DFT results

| formula | symmetry | method | remark | result |
|---|---|---|---|---|
| HfSTe | P-6m2, No. 187 | rVV10 | - | formation energy -0.99 eV/atom |
| WAgNi4 | F-43m | SevenNet-0 (machine-learned potential) | - | bulk modulus B 214 GPa |
| ZrTiS2Se2 | P3m1 | rVV10 | doubtful: the gap is so narrow that the bands may be crossed or inverted | calculated smallest direct gap 0.214 eV |
| CdTiSO6 | P312, No. 149 | HSE06 | - | mass density 4.933 g/cc; ⟨d_NN⟩ 1.764 Å; cell length a 4.843 Å; unit-cell parameter c 4.778 Å; average nearest-neighbor distance at the 6-coordinate S site 1.659 Å |